r2SCAN+U+rVV10 run on SnMnRb2Br6 in Fm-3m finished: ⟨V_Bader⟩(Rb) = 32.6 Å3, ⟨V_Bader⟩(Mn) = 11.9 Å3, ⟨V_Bader⟩(Sn) = 21.5 Å3, ⟨V_Bader⟩(Br) = 40.3 Å3
r²SCAN run on PtNi2Co2 in C2/m finished: ⟨V_Bader⟩(Co) = 10.3 Å3, ⟨V_Bader⟩(Ni) = 10.6 Å3, ⟨V_Bader⟩(Pt) = 16.9 Å3
r2SCAN+rVV10 run on C14H18Br2N2O2 in P21/c finished: ⟨V_Bader⟩(C) = 9.3 Å3, ⟨V_Bader⟩(H) = 6.1 Å3, ⟨V_Bader⟩(O) = 17.2 Å3, ⟨V_Bader⟩(N) = 14.0 Å3, ⟨V_Bader⟩(Br) = 36.2 Å3
r2SCAN+rVV10 run on Bi2ZnAgBa in I-4m2 finished: ⟨V_Bader⟩(Ba) = 29.5 Å3, ⟨V_Bader⟩(Ag) = 23.6 Å3, ⟨V_Bader⟩(Zn) = 19.3 Å3, ⟨V_Bader⟩(Bi) = 36.1 Å3
r²SCAN run on RhBa2TeO6 in R-3m finished: ⟨V_Bader⟩(Ba) = 23.3 Å3, ⟨V_Bader⟩(Rh) = 12.2 Å3, ⟨V_Bader⟩(Te) = 9.8 Å3, ⟨V_Bader⟩(O) = 13.3 Å3
r²SCAN run on NbInSrO5 in C2/c finished: ⟨V_Bader⟩(Sr) = 17.8 Å3, ⟨V_Bader⟩(In) = 14.8 Å3, ⟨V_Bader⟩(Nb) = 8.9 Å3, ⟨V_Bader⟩(O) = 15.6 Å3
r2SCAN+rVV10 run on InCa3Sb3 in Pnma finished: ⟨V_Bader⟩(Ca) = 15.5 Å3, ⟨V_Bader⟩(In) = 24.9 Å3, ⟨V_Bader⟩(Sb) = 47.4 Å3
r²SCAN run on Y11Si10 in I4/mmm finished: ⟨V_Bader⟩(Y) = 16.6 Å3, ⟨V_Bader⟩(Si) = 29.3 Å3
r²SCAN run on PtY4Se3 in Cmmm finished: ⟨V_Bader⟩(Y) = 15.8 Å3, ⟨V_Bader⟩(Pt) = 35.5 Å3, ⟨V_Bader⟩(Se) = 32.4 Å3
r²SCAN run on PtSrSi2 in R-3m finished: ⟨V_Bader⟩(Sr) = 19.2 Å3, ⟨V_Bader⟩(Pt) = 26.4 Å3, ⟨V_Bader⟩(Si) = 18.6 Å3
r²SCAN run on La3Fe7Ga2 in R-3m finished: ⟨V_Bader⟩(La) = 21.3 Å3, ⟨V_Bader⟩(Fe) = 16.1 Å3, ⟨V_Bader⟩(Ga) = 16.6 Å3
r²SCAN run on AlNiZr2 in P21/m finished: ⟨V_Bader⟩(Zr) = 16.3 Å3, ⟨V_Bader⟩(Ni) = 20.3 Å3, ⟨V_Bader⟩(Al) = 17.7 Å3